Computed values

According to MACE-MPA-0+D3(BJ) (machine-learned potential), tetragonal SrHfO3 [I4/mcm] has a structural energy difference relative to the Cmcm form of 2.25 meV per atom.
According to DFT (PBEsol), Cu1 K5 Se3 [#189] (biaxial ε_∥ = +0.75%, (0001) plane) has a mean atomic volume of 35.3 Å^3/atom.